## FeGaGe (Fddd, #70)
r2SCAN results
largest magnetic moment from the spin density integrated over an atomic sphere: 1.95 μ_B
average spin splitting in the highest 1 eV of occupied states: 0.137 eV
mean spin-splitting energy over the first 1 eV of the unoccupied bands: 0.19 eV
highest degree of spin polarisation of an electric current: 14 %
min E(other magnetic orders) − min E(altermagnetic orders): 14 meV per magnetic atom

## Mn6FeRu5 (Immm)
r2SCAN results
largest magnetic moment from the spin density integrated over an atomic sphere: 3.46 μ_B

## ZrFeAs (Pnma)
r2SCAN results
largest magnetic moment from the spin density integrated over an atomic sphere: 2.61 μ_B
average spin splitting in the highest 1 eV of occupied states: 0.086 eV
mean spin-splitting energy over the first 1 eV of the unoccupied bands: 0.054 eV
highest degree of spin polarisation of an electric current: 6 %
min E(other magnetic orders) − min E(altermagnetic orders): 15 meV per magnetic atom

## Rb3Tl3AgCl8 (C2/m)
r2SCAN+rVV10 results
largest magnetic moment from the spin density integrated over an atomic sphere: 0.40 μ_B

## CrS2IO8 (C2/m)
r2SCAN+U results
largest magnetic moment from the spin density integrated over an atomic sphere: 2.42 μ_B

## ScCrPt6 (P4/mmm, #123)
r2SCAN results
largest magnetic moment from the spin density integrated over an atomic sphere: 3.26 μ_B

## Na3RhO4 (P2/c, #13)
r2SCAN results
largest magnetic moment from the spin density integrated over an atomic sphere: 0.84 μ_B

## MnW2Cl10 (C2/c)
r2SCAN+U+rVV10 results
largest magnetic moment from the spin density integrated over an atomic sphere: 4.41 μ_B

## K3AgNp2S6 (C2/m, #12)
r2SCAN+rVV10 results
largest magnetic moment from the spin density integrated over an atomic sphere: 2.94 μ_B

## Zr4MnPd (P4/mcc)
r2SCAN results
largest magnetic moment from the spin density integrated over an atomic sphere: 3.16 μ_B

## AgNiP4O12 (C2/c, #15)
r2SCAN+U results
largest magnetic moment from the spin density integrated over an atomic sphere: 1.74 μ_B
min E(other magnetic orders) − min E(altermagnetic orders): -2.0 meV per magnetic atom

## Fe4Ru8Ga3Ge (R-3m, #166)
r2SCAN results
largest magnetic moment from the spin density integrated over an atomic sphere: 3.14 μ_B